First-principles data

Compound	Theory	Remark	Result
BHCl2* on Ir(111)	rev-vdW-DF2	some starts fell apart, so it may be short-lived	zero-point energy change on adsorption 0.01 eV; net Bader charge on the adsorbate -0.16 e; work function change on adsorption (one adsorbate per 1.03 nm²) -0.21 eV; highest harmonic wavenumber of the adsorbate 2536 cm-1
cyclo[C(CH2)CHCHCHCH] adsorbed on Sc/Si-terminated ScSi(010) (axes c < a < b)	rev-vdW-DF2	-	zero-point energy change on adsorption -0.02 eV; net Bader charge on the adsorbate -1.22 e; work function change on adsorption (one adsorbate per 1.16 nm²) 0.64 eV; highest harmonic wavenumber of the adsorbate 3137 cm-1
CH3NCH2 adsorbed on the Al/Rh-terminated RhAl(110) surface	rev-vdW-DF2	-	zero-point energy change on adsorption 0.05 eV; net Bader charge on the adsorbate -0.76 e; work function change on adsorption (one adsorbate per 1.01 nm²) -0.46 eV; highest harmonic wavenumber of the adsorbate 2975 cm-1
CH4 adsorbed on the Al/Ni-terminated NiAl(110) surface	rev-vdW-DF2	-	zero-point energy change on adsorption 0.02 eV; net Bader charge on the adsorbate -0.02 e; work function change on adsorption (one adsorbate per 0.94 nm²) -0.05 eV; highest harmonic wavenumber of the adsorbate 3055 cm-1